Simulation summary

At the r²SCAN level, Ti4O5 (#87) shows a density ρ of 5.00 g/cm3, a signed distance to the hull of all other phases (positive above) of 56 meV atom⁻¹, a cohesive energy per atom of 6.61 eV atom⁻¹ and a density of states at the Fermi level of 0.39 per eV per atom.